Computed values

Compound & Space group & Theory & Result \\
\hline
Cs₂Te₃ & Cmc2₁ & r²SCAN+SOC & SOC-induced valence-band spin splitting 31 meV; conduction-band spin splitting 0.00 meV; k-linear conduction-band spin-splitting coefficient 0.11 eV Å \\
Li2Ti6O13 & C2/m & r²SCAN+SOC & SOC-induced valence-band spin splitting 0.00 meV; spin-splitting coefficient αVB 0.00 eV Å; conduction-band spin splitting 0.00 meV; k-linear conduction-band spin-splitting coefficient 0.00 eV Å \\
C₈H₁₂N₆O₃ & P-1 & r²SCAN+SOC & SOC-induced valence-band spin splitting 0.00 meV; spin-splitting coefficient αVB 0.00 eV Å; conduction-band spin splitting 0.00 meV; k-linear conduction-band spin-splitting coefficient 0.00 eV Å \\
K₂Ba(NO₂)₄ & C2/m & r²SCAN+SOC & SOC-induced valence-band spin splitting 0.00 meV; spin-splitting coefficient αVB 0.00 eV Å; conduction-band spin splitting 0.00 meV; k-linear conduction-band spin-splitting coefficient 0.00 eV Å \\
YAgP₂Se₆ & P-31c & r²SCAN+SOC & SOC-induced valence-band spin splitting 0.00 meV; spin-splitting coefficient αVB 0.00 eV Å; conduction-band spin splitting 0.00 meV; k-linear conduction-band spin-splitting coefficient 0.00 eV Å \\
FrLiMgS₂ & I-4m2 & r²SCAN+SOC & SOC-induced valence-band spin splitting 53 meV; spin-splitting coefficient αVB 0.20 eV Å; conduction-band spin splitting 0.00 meV \\
CsK₂PbCl₅ & Immm & r²SCAN+SOC & SOC-induced valence-band spin splitting 0.00 meV; spin-splitting coefficient αVB 0.00 eV Å; conduction-band spin splitting 0.00 meV; k-linear conduction-band spin-splitting coefficient 0.00 eV Å \\
Ca2MgN2 & P21/c & r²SCAN+SOC & SOC-induced valence-band spin splitting 0.00 meV; spin-splitting coefficient αVB 0.00 eV Å; conduction-band spin splitting 0.00 meV; k-linear conduction-band spin-splitting coefficient 0.00 eV Å \\
BaBi₂SnS₆ & R3 & r²SCAN+SOC & SOC-induced valence-band spin splitting 7 meV; spin-splitting coefficient αVB 0.26 eV Å; conduction-band spin splitting 610 meV \\
C₈H₆Mn₂O₆S₃ & P2₁/m & r²SCAN+SOC & SOC-induced valence-band spin splitting 0.00 meV; spin-splitting coefficient αVB 0.00 eV Å; conduction-band spin splitting 0.00 meV; k-linear conduction-band spin-splitting coefficient 0.00 eV Å \\
Ga₃AsTe₂Se & Cm & r²SCAN+SOC & SOC-induced valence-band spin splitting 7 meV; spin-splitting coefficient αVB 0.44 eV Å; conduction-band spin splitting 14 meV; k-linear conduction-band spin-splitting coefficient 0.76 eV Å \\
vaterite-type yttrium borate & C2/c & r²SCAN+SOC & SOC-induced valence-band spin splitting 0.00 meV; spin-splitting coefficient αVB 0.00 eV Å; conduction-band spin splitting 0.00 meV; k-linear conduction-band spin-splitting coefficient 0.00 eV Å \\
Y4Al2O9 & P21/c & r²SCAN+SOC & SOC-induced valence-band spin splitting 0.00 meV; spin-splitting coefficient αVB 0.00 eV Å; conduction-band spin splitting 0.00 meV; k-linear conduction-band spin-splitting coefficient 0.00 eV Å \\
K2PtF6 & P-3m1 & r²SCAN+SOC & SOC-induced valence-band spin splitting 0.00 meV; spin-splitting coefficient αVB 0.00 eV Å; conduction-band spin splitting 0.00 meV; k-linear conduction-band spin-splitting coefficient 0.00 eV Å \\
NaInSn₂Br₈ & P2/m & r²SCAN+SOC & SOC-induced valence-band spin splitting 0.00 meV; spin-splitting coefficient αVB 0.00 eV Å; conduction-band spin splitting 0.00 meV; k-linear conduction-band spin-splitting coefficient 0.00 eV Å \\
KNa₃FeH₆ & R-3m & r²SCAN+SOC & SOC-induced valence-band spin splitting 0.00 meV; spin-splitting coefficient αVB 0.00 eV Å; conduction-band spin splitting 0.00 meV; k-linear conduction-band spin-splitting coefficient 0.00 eV Å \\
Rb2ScInBr6 & R-3 & r²SCAN+SOC & SOC-induced valence-band spin splitting 0.00 meV; spin-splitting coefficient αVB 0.00 eV Å; conduction-band spin splitting 0.00 meV; k-linear conduction-band spin-splitting coefficient 0.00 eV Å \\
C₁₂H₁₄N₄ & P-1 & r²SCAN+SOC & SOC-induced valence-band spin splitting 0.00 meV; spin-splitting coefficient αVB 0.00 eV Å; conduction-band spin splitting 0.00 meV; k-linear conduction-band spin-splitting coefficient 0.00 eV Å \\
C14H15ClN2 & P21 & r²SCAN+SOC & SOC-induced valence-band spin splitting 0.00 meV; conduction-band spin splitting 0.00 meV \\
CrZr₆I₁₂ & R-3 & r²SCAN+SOC & SOC-induced valence-band spin splitting 0.00 meV; spin-splitting coefficient αVB 0.00 eV Å; conduction-band spin splitting 0.00 meV; k-linear conduction-band spin-splitting coefficient 0.00 eV Å \\
YCuGeSe₃ & Cmcm & r²SCAN+SOC & SOC-induced valence-band spin splitting 0.00 meV; spin-splitting coefficient αVB 0.00 eV Å; conduction-band spin splitting 0.00 meV; k-linear conduction-band spin-splitting coefficient 0.00 eV Å \\
Sc3O3(AsO4) & R3m & r²SCAN+SOC & SOC-induced valence-band spin splitting 4 meV; conduction-band spin splitting 0.00 meV \\
NH₄HCO₂ & Pc & r²SCAN+SOC & SOC-induced valence-band spin splitting 0.00 meV; conduction-band spin splitting 0.00 meV \\
BiMgSe2I & C2/m & r²SCAN+SOC & SOC-induced valence-band spin splitting 0.00 meV; spin-splitting coefficient αVB 0.00 eV Å; conduction-band spin splitting 0.00 meV; k-linear conduction-band spin-splitting coefficient 0.00 eV Å \\
Mg₂(Se₂O₅)(SeO₃) & P-1 & r²SCAN+SOC & SOC-induced valence-band spin splitting 0.00 meV; spin-splitting coefficient αVB 0.00 eV Å; conduction-band spin splitting 0.00 meV; k-linear conduction-band spin-splitting coefficient 0.00 eV Å \\
C₆H₂₄Cl₆N₃Sb & P-1 & r²SCAN+SOC & SOC-induced valence-band spin splitting 0.00 meV; spin-splitting coefficient αVB 0.00 eV Å; conduction-band spin splitting 0.00 meV; k-linear conduction-band spin-splitting coefficient 0.00 eV Å \\
GaS & R3m & r²SCAN+SOC & SOC-induced valence-band spin splitting 0.00 meV; conduction-band spin splitting 0.00 meV \\
C6H12Cl4N2O2Sn & P-1 & r²SCAN+SOC & SOC-induced valence-band spin splitting 0.00 meV; spin-splitting coefficient αVB 0.00 eV Å; conduction-band spin splitting 0.00 meV; k-linear conduction-band spin-splitting coefficient 0.00 eV Å \\
C17H12BrFN2O2 & P-1 & r²SCAN+SOC & SOC-induced valence-band spin splitting 0.00 meV; spin-splitting coefficient αVB 0.00 eV Å; conduction-band spin splitting 0.00 meV; k-linear conduction-band spin-splitting coefficient 0.00 eV Å \\
C₁₃H₁₆FN₅O₂S₂ & P-1 & r²SCAN+SOC & SOC-induced valence-band spin splitting 0.00 meV; spin-splitting coefficient αVB 0.00 eV Å; conduction-band spin splitting 0.00 meV; k-linear conduction-band spin-splitting coefficient 0.00 eV Å \\
C₁₆H₁₆N₂O & P-1 & r²SCAN+SOC & SOC-induced valence-band spin splitting 0.00 meV; spin-splitting coefficient αVB 0.00 eV Å; conduction-band spin splitting 0.00 meV; k-linear conduction-band spin-splitting coefficient 0.00 eV Å \\
Cs4LaAc3S8 & R-3m & r²SCAN+SOC & SOC-induced valence-band spin splitting 0.00 meV; spin-splitting coefficient αVB 0.00 eV Å; conduction-band spin splitting 0.00 meV; k-linear conduction-band spin-splitting coefficient 0.00 eV Å \\